PET-OMAD-S (machine-learned potential) gives Cd₂ZnS₂Te in P3m1 a c44 of 16.61 GPa, a ν_VRH of 0.346, a longitudinal acoustic velocity (polycrystalline average) of 3.869 km/s, a S-wave velocity of the polycrystalline material of 1.876 km/s and a ΘD (elastic) of 212.7 K.
r²SCAN gives ScTaN₂O in Ima2 a formation energy of -2.10 eV atom⁻¹.
r²SCAN predicts that Fe5S4 in I4/m has a V/N of 15.1 A^3/atom.
DD-r²SCANH gives Cs₂Na₂HgAs₂ in R-3m a calculated min. direct gap of 1.855 eV.
PBEsol predicts that B₂CS in I-42d (remark: without LO-TO splitting) has an ω_max(Γ) of 1021 cm⁻¹.
r²SCAN gives HfZr₂TiN₄ in P-6m2 an electron-phonon resistivity at 300 K of 22.0 micro-ohm cm.
LDA gives HfAuAl in F-43m a V/N of 19.6 A^3/atom.
LDA gives Sb₄Se₃ in R-3m ([1-100] axis strained uniaxially by +1%) an energy relative to the unstrained structure of 0.513 meV per atom and an axial stress under uniaxial loading (tensile positive) of 0.636 GPa.